Simulation summary

Within optB88-vdW//rev-vdW-DF2, the reaction CH2CCHC(CH)O* → CH2CCHCO* + CH* on Al/Ru-terminated RuAl(110) (remark: not checked against measurements) is found to have an energy change of the surface reaction, each species adsorbed on its own of -0.20 eV.

the reaction Si2H6* → SiH3SiH2* + H* on Ir(211) precovered with 1.6 hfac per nm² (1.82 nm² cell, hfac: hexafluoroacetylacetonate) was studied in optB88-vdW//rev-vdW-DF2 (remark: not checked against measurements; it may split as it lands; a bond is so stretched that an adsorbate may be little more than its pieces), where its energy change of the surface reaction, each species adsorbed on its own equals -2.34 eV.

the reaction Al(N(CH3)2)(dmap)* → Al(dmap)* + N(CH3)2* on Al/Cu-terminated θ-CuAl2(101) (dmap: 1-dimethylamino-2-propoxide) was studied in optB88-vdW//rev-vdW-DF2 (remark: this method puts whole depositions too far uphill), where its energy change of the surface reaction, each species adsorbed on its own equals 0.11 eV.

the elementary step ZrI₄(ads) + H(ads) → ZrI₃(ads) + HI(ads) on D023-ZrAl₃(110) (Al termination) was studied in optB88-vdW//rev-vdW-DF2 (remark: this method puts whole depositions too far uphill), where its energy change of the surface reaction, each species adsorbed on its own equals 1.97 eV.

the reaction SiH2Cl2* → SiH2Cl* + Cl* on Si-terminated PtSi(011) (axes b < a < c) precovered with 6.3 Cl per nm² (1.58 nm² cell) was studied in RPBE//rev-vdW-DF2 (remark: not checked against measurements; the surface itself rearranges; the layer rearranges into a higher form than its reference, and a lower one may exist), where its energy change of the surface reaction, each species adsorbed on its own equals 1.63 eV.

Within r2SCAN+rVV10//rev-vdW-DF2, the reaction CH3CH2CHC* → CH3CHCHC* + H* on Mo/Si-terminated tetragonal MoSi2(110) (remark: not checked against measurements) is found to have an energy change of the surface reaction, each species adsorbed on its own of 0.08 eV.

the reaction CH₂CH* + O* → CH₂C* + OH* on the Rh(100) surface was studied in optB88-vdW//rev-vdW-DF2 (remark: not checked against measurements), where its energy change of the surface reaction, each species adsorbed on its own equals -0.38 eV.

The etch step (*Ge)GeH2(OH) → *GeH + GeH(OH)(g) (GeH(OH) leaving) on H-terminated Ge(111) (one H per surface Ge atom) (1.25 nm² cell) was studied in rev-vdW-DF2//r2SCAN+rVV10 (remark: r2SCAN+rVV10 missed its lab check on desorption), where its ΔE_r (final state: separated products) equals 1.41 eV.

Within rev-vdW-DF2, HfHF(a) → HfH(a) + F(a) on HfN(100)-Hf/N (remark: this method puts whole depositions too far uphill) is found to have an energy change of the surface reaction, each species adsorbed on its own of 0.88 eV.

the loss of one H atom from adsorbed HCOOH to the Mo(110) surface, leaving COOH* and H*, at an oxygen precoverage of 6.2 atoms per nm² (1.12 nm² cell) was studied in RPBE//rev-vdW-DF2 (remark: not checked against measurements), where its energy change of the surface reaction, each species adsorbed on its own equals -0.51 eV.

Within RPBE//rev-vdW-DF2, SiI₂N(CH₃)₂* → SiIN(CH₃)₂* + I* on the Si/Ti-terminated C54-TiSi₂(131) surface (lattice parameters a < b < c) (remark: not checked against measurements; an adsorbate has partly split; a bond is so stretched that an adsorbate may be little more than its pieces) is found to have an energy change of the surface reaction, each species adsorbed on its own of -1.39 eV.

The reaction N-AlEt2* + NH2 → N-AlEt(NH2)* + Et (ligand's substitution by a radical; following N-H* + AlEt3 → N-AlEt2* + C2H6; the grafted Al is bonded to one N and one NH2 of the surface) on AlN(10-10), with one NH2 on each top Al and one H on each top N (0.93 nm² cell) was studied in RPBE//r2SCAN+rVV10 (remark: not checked against measurements), where its energy change on going from the separated reactants to the separated products equals -1.71 eV.

Within optB88-vdW//rev-vdW-DF2, the splitting of surface-bound NiCl₂ into surface-bound NiCl and Cl on the Al/Ni-terminated (110) face of NiAl already carrying 7.5 CH₃ adsorbates per square nanometer (0.94 nm² cell) (remark: this method puts whole depositions too far uphill; the layer rearranges into a higher form than its reference, and a lower one may exist; the layer rearranges into a lower form than its reference; an adsorbed state may be short-lived; the layer has a lower arrangement that the search missed) is found to have an energy change of the surface reaction, each species adsorbed on its own of -0.93 eV.

Within rev-vdW-DF2 on r2SCAN+rVV10 geometries, the reaction Se-Se + HF → Se-F + H-Se of one molecule with one Se-Se bond in As₂Se₃ in the amorphous state (at one 2.35 Å bond picked for a low transition state, for a low product and as typical, with the attacked Se bonded to 1 Se and 1 As, and the leaving Se to 1 Se and 1 As at an angle of 101° to the bond) (remark: the same calculation in r2SCAN+rVV10 missed its lab check on reaction energies; a learned potential made the glass; other bonds change too; the attacked bond doesn't fully break) is found to have an energy of reaction from the separated gas molecule and glass, negative when energetically favored of 0.86 eV.

Within HSE06-D3(BJ)//r2SCAN+rVV10, the reaction PH2* + H* → PH* + H2(g) (elimination from an adsorbed fragment; the group's H leaves with the other site's H) at two bonded surface atoms (Ga-PH2 and Sb-H) on otherwise uncovered (110) surface of GaSb (1.58 nm² cell) (remark: not checked against measurements) is found to have a reaction energy including product desorption of 0.58 eV, a ΔE_r to the adsorbed product state, prior to desorption of 0.47 eV and a desorption energy of the gas-phase product of 0.11 eV.

the dissociation of adsorbed SiCl₃CH₃ into adsorbed CH₃ and SiCl₃ on the Si-terminated Mo₅Si₃(110) surface was studied in rev-vdW-DF2 (remark: not checked against measurements), where its energy change of the surface reaction, each species adsorbed on its own equals -0.66 eV.

Within RPBE//rev-vdW-DF2, the reaction Si3H8* → SiH3SiH2* + SiH3* on Ru/Si-terminated CsCl-type RuSi(110) precovered with 6.2 CO per nm² (0.97 nm² cell) (remark: not checked against measurements; it may split as it lands) is found to have an energy change of the surface reaction, each species adsorbed on its own of -0.64 eV.

Within PBE0-D3(BJ) on r2SCAN+rVV10 geometries, the reaction P=O + HCl → P(Cl)-OH of one molecule with one P=O bond in borophosphosilicate glass with three B and two P to 14 Si (modelled as Si28B6P4O75) (lowest found in a search over such bonds) (remark: the same calculation in r2SCAN+rVV10 missed its lab check on reaction energies; the glass is a bond-switching model) is found to have an energy of reaction from the separated gas molecule and glass, negative when energetically favored of 0.29 eV.

HCN* ⟶ CH* + N* on a 2.0 nm⁻² N-precovered, Si-terminated NbSi₂(10-12) surface (1.53 nm² cell) was studied in r2SCAN+rVV10//rev-vdW-DF2 (remark: not checked against measurements; the surface itself rearranges; the search may have missed a lower arrangement of the layer), where its energy change of the surface reaction, each species adsorbed on its own equals -0.93 eV.

Within RPBE//rev-vdW-DF2, CH₂NH₂(a) → CHNH₂(a) + H(a) on Ti₅Si₃(0001)-Si/Ti (remark: not checked against measurements; the program warned about an electronic state) is found to have an energy change of the surface reaction, each species adsorbed on its own of -0.62 eV.

Within PBE0-D3(BJ) on r2SCAN+rVV10 geometries, the reaction Si-N + H2S → Si-SH + H-N of one molecule with one Si-N bond in amorphous SiOCN with 11% H (modelled as Si40O40N18C10H14) (lowest found in a search over such bonds) (remark: the same calculation in r2SCAN+rVV10 missed its lab check on reaction energies; the glass is a bond-switching model) is found to have an energy of reaction from the separated gas molecule and glass, negative when energetically favored of -0.81 eV.

The reaction Y-O + NH3 → Y-NH2 + H-O of one molecule with one Y-O bond in Y₂O₃ in the amorphous state (at one 2.16 Å bond picked as typical, with the attacked Y bonded to 6 O, and the leaving O to 4 Y at angles of 87°, 100° and 105° to the bond) was studied in PBE0-D3(BJ) on r2SCAN+rVV10 geometries (remark: the same calculation in r2SCAN+rVV10 missed its lab check on reaction energies; a learned potential made the glass; other bonds change too; the search is unsure in glasses with a metal; the attacked bond doesn't fully break; includes a lasting rearrangement of the glass; includes a settling of the glass itself), where its energy of reaction from the separated gas molecule and glass, negative when energetically favored equals 0.80 eV.

The reaction Cl* + H* → HCl(g) (recombinative desorption) at two bonded surface atoms (In-Cl and As-H) on otherwise uncovered (110) surface of InAs (1.57 nm² cell) was studied in ωB97M-V//r2SCAN+rVV10 (remark: not checked against measurements), where its reaction energy including product desorption equals 1.26 eV, its ΔE_r to the adsorbed product state, prior to desorption equals 0.92 eV and its desorption energy of the gas-phase product equals 0.35 eV.

the reaction H2* → 2 H* on Si-terminated MnP-type RhSi(011) (axes b < a < c) precovered with 12.6 Si per nm² (1.58 nm² cell) was studied in RPBE//rev-vdW-DF2 (remark: not checked against measurements; the search may have missed a lower arrangement of the layer), where its energy change of the surface reaction, each species adsorbed on its own equals -0.60 eV.